First-principles data

formula, symmetry, system, theory, remark, result
Ba4AsBr5, Immm, -, MACE-MPA-0 (machine-learned potential), -, shear modulus (VRH average) 10.62 GPa; VRH Young's modulus 27.05 GPa; Poisson's ratio (Hill) 0.274; isotropic aggregate VP 2.876 km/s; S-wave velocity of the polycrystalline material 1.605 km/s; Debye temperature from elastic constants 154.0 K
Zr4HfAlN6, C2/m, -, PET-OMat-S (machine-learned potential), -, shear modulus (VRH average) 93.17 GPa; VRH Young's modulus 230.7 GPa; Poisson's ratio (Hill) 0.238; isotropic aggregate VP 6.239 km/s; S-wave velocity of the polycrystalline material 3.657 km/s; Debye temperature from elastic constants 513.4 K
MnNbGaC, P-6m2, -, PET-OMat-S (machine-learned potential), -, shear modulus (VRH average) 94.94 GPa; VRH Young's modulus 234.9 GPa; stiffness matrix element C11 270.4 GPa; stiffness matrix element C12 93.14 GPa; stiffness matrix element C13 95.87 GPa; stiffness matrix element C33 233.0 GPa
Cd2HgZnSeTe3, Pmm2, -, PET-OMat-S (machine-learned potential), -, shear modulus (VRH average) 14.99 GPa; VRH Young's modulus 39.79 GPa; Poisson's ratio (Hill) 0.327; isotropic aggregate VP 3.127 km/s; S-wave velocity of the polycrystalline material 1.585 km/s; Debye temperature from elastic constants 164.7 K
InSn3, I-42d, -, MACE-MPA-0 (machine-learned potential), -, shear modulus (VRH average) 7.96 GPa; VRH Young's modulus 22.38 GPa; stiffness matrix element C11 56.34 GPa; stiffness matrix element C12 35.98 GPa; stiffness matrix element C13 24.15 GPa; stiffness matrix element C33 71.59 GPa
LaAu, Pm-3m, -, PET-OMat-S (machine-learned potential), -, shear modulus (VRH average) 21.33 GPa; VRH Young's modulus 57.81 GPa; energy relative to the Pnma phase 50.86 meV atom⁻¹; Poisson's ratio (Hill) 0.355; isotropic aggregate VP 3.038 km/s; S-wave velocity of the polycrystalline material 1.442 km/s
TiPt2Al, P4/mmm, -, HSE12, "doubtful: differences from other cells or methods may come from unequal k-meshes, smearings or other settings", shear modulus (VRH average) 96.33 GPa; VRH Young's modulus 251.6 GPa; stiffness matrix element C11 354.8 GPa; stiffness matrix element C12 119.0 GPa; stiffness matrix element C13 170.9 GPa; stiffness matrix element C33 316.0 GPa
LaLuCu2O4, P-3m1, -, SevenNet-l3i5 (machine-learned potential), -, shear modulus (VRH average) 26.42 GPa; VRH Young's modulus 73.18 GPa; stiffness matrix element C11 140.4 GPa; stiffness matrix element C12 61.96 GPa; stiffness matrix element C13 86.22 GPa; stiffness matrix element C33 259.2 GPa
K2HgGeSe4, I-42m, -, DFT (r2SCAN), -, shear modulus (VRH average) 12.48 GPa; VRH Young's modulus 31.93 GPa; stiffness matrix element C11 39.80 GPa; stiffness matrix element C12 14.27 GPa; stiffness matrix element C13 10.09 GPa
PbHg2S2Se, Cmc21, -, PET-OMat-S (machine-learned potential), -, shear modulus (VRH average) 6.53 GPa; VRH Young's modulus 18.54 GPa; Poisson's ratio (Hill) 0.421; isotropic aggregate VP 2.655 km/s; S-wave velocity of the polycrystalline material 0.983 km/s; Debye temperature from elastic constants 106.0 K
CsCuF6, R-3, -, DFT-PBEsol, -, shear modulus (VRH average) 5.04 GPa; VRH Young's modulus 13.52 GPa; stiffness matrix element C11 22.88 GPa; stiffness matrix element C12 11.79 GPa; stiffness matrix element C13 6.03 GPa
ordered LaP0.8Sb0.2, Immm, -, PET-OMat-S (machine-learned potential), -, shear modulus (VRH average) 36.49 GPa; VRH Young's modulus 92.21 GPa; Poisson's ratio (Hill) 0.264; isotropic aggregate VP 4.604 km/s; S-wave velocity of the polycrystalline material 2.609 km/s; Debye temperature from elastic constants 280.7 K
Nb8Mn, I4/mmm, -, MACE-MPA-0 (machine-learned potential), -, shear modulus (VRH average) 37.17 GPa; VRH Young's modulus 104.3 GPa; stiffness matrix element C11 291.8 GPa; stiffness matrix element C12 129.6 GPa; stiffness matrix element C13 125.4 GPa; stiffness matrix element C33 269.1 GPa
Mn6Zn7, R-3m, -, MACE-MPA-0 (machine-learned potential), not the ground state, shear modulus (VRH average) 38.15 GPa; VRH Young's modulus 95.04 GPa; stiffness matrix element C11 132.9 GPa; stiffness matrix element C12 49.18 GPa; stiffness matrix element C13 17.26 GPa; stiffness matrix element C33 130.6 GPa
Cd3Zn3SeTe5, P2/m, -, PET-OMAD-S (machine-learned potential), -, shear modulus (VRH average) 22.75 GPa; VRH Young's modulus 60.14 GPa; Poisson's ratio (Hill) 0.322; isotropic aggregate VP 3.471 km/s; S-wave velocity of the polycrystalline material 1.780 km/s; Debye temperature from elastic constants 205.5 K
ZnAt2, I-42d, -, PET-MAD-S 1.6 (machine-learned potential), doubtful: it relaxed to a cell whose proportions differ from the given one's by over 8%, shear modulus (VRH average) 6.74 GPa; VRH Young's modulus 17.19 GPa; stiffness matrix element C11 17.51 GPa; stiffness matrix element C12 7.58 GPa; stiffness matrix element C13 11.71 GPa; stiffness matrix element C33 20.63 GPa
InAl4P2As3, I-4m2, -, SevenNet-0 (machine-learned potential), -, shear modulus (VRH average) 30.87 GPa; VRH Young's modulus 80.95 GPa; stiffness matrix element C11 121.5 GPa; stiffness matrix element C12 39.25 GPa; stiffness matrix element C13 55.06 GPa; stiffness matrix element C33 102.2 GPa
Ru2Hf2C3, C2/m, -, PET-OMat-S (machine-learned potential), -, shear modulus (VRH average) 116.5 GPa; VRH Young's modulus 292.4 GPa; Poisson's ratio (Hill) 0.255; isotropic aggregate VP 5.612 km/s; S-wave velocity of the polycrystalline material 3.219 km/s; Debye temperature from elastic constants 458.0 K
Fe3Ni7, C2/m, -, PET-OMat-S (machine-learned potential), -, shear modulus (VRH average) 89.44 GPa; VRH Young's modulus 228.1 GPa; Poisson's ratio (Hill) 0.275; isotropic aggregate VP 5.758 km/s; S-wave velocity of the polycrystalline material 3.208 km/s; Debye temperature from elastic constants 477.5 K
COSe, R3m, lattice parameters set to COS values, r2SCAN+D3(BJ), -, shear modulus (VRH average) 6.82 GPa; VRH Young's modulus 17.43 GPa; stiffness matrix element C11 18.95 GPa; stiffness matrix element C12 8.12 GPa; stiffness matrix element C13 3.65 GPa
TiCoCu, P4/nmm, -, MACE-MPA-0 (machine-learned potential), -, shear modulus (VRH average) 51.71 GPa; VRH Young's modulus 139.1 GPa; energy relative to the Cmcm phase 44.45 meV atom⁻¹; Poisson's ratio (Hill) 0.345
Ca3N2, R-3c, -, DFT-PBEsol, -, shear modulus (VRH average) 40.05 GPa; VRH Young's modulus 102.4 GPa; stiffness matrix element C11 137.6 GPa; stiffness matrix element C12 60.96 GPa; stiffness matrix element C13 44.27 GPa
Be2CdHgSe4, I-42m, -, PET-OMAD-S (machine-learned potential), -, shear modulus (VRH average) 26.41 GPa; VRH Young's modulus 69.38 GPa; stiffness matrix element C11 80.85 GPa; stiffness matrix element C12 47.31 GPa; stiffness matrix element C13 52.41 GPa; stiffness matrix element C33 95.74 GPa
LaLi5, F-43m, -, DFT-PBEsol, -, shear modulus (VRH average) 9.97 GPa; VRH Young's modulus 25.29 GPa; stiffness matrix element C11 30.14 GPa; stiffness matrix element C12 12.25 GPa; stiffness matrix element C44 10.72 GPa; Poisson's ratio (Hill) 0.269
Cd2PbSiP4, I-42m, -, PET-OMat-S (machine-learned potential), -, shear modulus (VRH average) 28.59 GPa; VRH Young's modulus 73.65 GPa; stiffness matrix element C11 81.94 GPa; stiffness matrix element C12 44.90 GPa; stiffness matrix element C13 45.43 GPa; stiffness matrix element C33 86.46 GPa
Pb4CdTe5, I4/mmm, -, PET-OMAD-S (machine-learned potential), -, shear modulus (VRH average) 20.29 GPa; VRH Young's modulus 52.37 GPa; stiffness matrix element C11 67.70 GPa; stiffness matrix element C12 46.94 GPa; stiffness matrix element C13 9.14 GPa; stiffness matrix element C33 109.5 GPa
CaGeTe2, P4/mmm, -, vdW-DF-cx, doubtful: the differences between the cells may be largely numerical noise or rounding, shear modulus (VRH average) 25.05 GPa; VRH Young's modulus 63.53 GPa; stiffness matrix element C11 94.76 GPa; stiffness matrix element C12 53.87 GPa; stiffness matrix element C13 4.60 GPa; stiffness matrix element C33 101.1 GPa
TiSHI, R3m, -, SevenNet-l3i5+D3(BJ) (machine-learned potential), -, shear modulus (VRH average) 30.02 GPa; VRH Young's modulus 78.92 GPa; stiffness matrix element C11 205.2 GPa; stiffness matrix element C12 99.62 GPa; stiffness matrix element C13 20.72 GPa; stiffness matrix element C33 70.75 GPa
Cd5S2Se2Te, C2/m, -, PET-OMAD-S (machine-learned potential), -, shear modulus (VRH average) 29.05 GPa; VRH Young's modulus 75.37 GPa; Poisson's ratio (Hill) 0.297; isotropic aggregate VP 3.851 km/s; S-wave velocity of the polycrystalline material 2.069 km/s; Debye temperature from elastic constants 244.3 K
LiAlC4N4, P-43m, -, DFT-PBEsol, -, shear modulus (VRH average) 3.10 GPa; VRH Young's modulus 8.93 GPa; stiffness matrix element C11 27.36 GPa; stiffness matrix element C12 24.11 GPa; stiffness matrix element C44 4.77 GPa
ordered AlP0.5Sb0.5, P3m1, lattice parameters set to Ga2PSb values, PET-MAD-S 1.6 (machine-learned potential), -, shear modulus (VRH average) 33.97 GPa; VRH Young's modulus 87.25 GPa; stiffness matrix element C11 112.0 GPa; stiffness matrix element C12 47.05 GPa; stiffness matrix element C13 36.31 GPa; stiffness matrix element C33 144.5 GPa
bismuth selenoiodide, P21/m, -, DFT (LDA), doubtful: it relaxed to a cell whose proportions differ from the given one's by over 8%, shear modulus (VRH average) 11.58 GPa; VRH Young's modulus 30.18 GPa; Poisson's ratio (Hill) 0.303